At the r2SCAN level, orthorhombic CeLaTe6 (space group Amm2, orthorhombic) shows a net magnetic moment μ of 0.10 μ_B/atom.
According to PBE, the (110) surface of HfZrO4 (space group I41/a) (5.4 Å film) has an electron affinity of 2.24 eV.
At the HSE06 level, a two-dimensional (2D) nanosheet of monoclinic H4FeMnO4 (space group P2/m, monoclinic) (1-layer) (remark: not the ground state) shows a largest local magnetic moment (spin contribution) of 4.308 μ_B.
According to PBE+D3(BJ), triclinic TiNbS4 (space group P-1, triclinic) has a volume of 18.1 Å³/atom.
At the RPBE level, tetragonal KAg (space group P4/mmm, tetragonal) shows a near-Fermi-level density of states (DOS, window half-width ≈ 0.4 eV) of 0.188 states/eV per atom.
At the r2SCAN level, the (11-20) surface of NbWCN (space group P3m1) (7.3 Å film) shows a workfunction of 4.38 eV.
At the r2SCAN level, orthorhombic ordered Sn0.5Si0.5O2 (space group Cmmm, orthorhombic) shows a calculated largest energy gap near the Fermi level of 3.022 eV and a calculated ε(lowest unoccupied) − ε(highest occupied) of 3.022 eV.
At the PBEsol level, the (010) surface of Ge2SiN4 (space group P21/m) (7.6 Å film) shows an electron affinity of 5.00 eV.